First-principles data

We ran MACE-MPA-0 (machine-learned potential) on Ti4VCN4 (Immm, orthorhombic) (-0.8% biaxial strain in the (001) plane) and found that its energy relative to the unstrained cell is 2.228 meV/atom and its mean in-plane stress, positive in tension is -4.784 GPa.
When NaMgAs (P4/nmm, tetragonal) (+1.5% uniaxial strain along [001], other dimensions held) is calculated with PBE, the energy relative to the unstrained cell is 0.802 meV/atom and the uniaxial stress, positive in tension is 0.900 GPa.
When CuCrTiS4 (Imma) (+1% biaxial strain in the (100) plane, other dimensions held) is calculated with MACE-MPA-0 (machine-learned potential), the energy relative to the unstrained cell is 2.326 meV/atom and the mean in-plane stress, positive in tension is 2.058 GPa.
When hexagonal InN (-1.5% uniaxial strain along [0001]) is calculated with GFN1-xTB (tight binding), the energy relative to the unstrained cell is 1.228 meV/atom and the uniaxial stress, positive in tension is -1.504 GPa.
We ran PET-OMat-S (machine-learned potential) on GaAlN2 (Pmn2_1, orthorhombic) (-1.2% uniaxial strain along [100]) and found that its energy relative to the unstrained cell is 1.632 meV/atom and its uniaxial stress, positive in tension is -3.868 GPa.
When Sn3Ge2Si (Cm) (-1.2% uniaxial strain along [100]) is calculated with GFN1-xTB (tight binding), the energy relative to the unstrained cell is 0.930 meV/atom and the uniaxial stress, positive in tension is -0.850 GPa.
When LiMg6GaO8 (P4/mmm, tetragonal) (-2% uniaxial strain along [110]) is calculated with PBE, the energy relative to the unstrained cell is 3.562 meV/atom and the uniaxial stress, positive in tension is -5.831 GPa.
We ran PBEsol on PbSiS3 (R3c, rhombohedral) (-1% uniaxial strain along [0001]) and found that its energy relative to the unstrained cell is 0.113 meV/atom and its uniaxial stress, positive in tension is -0.120 GPa.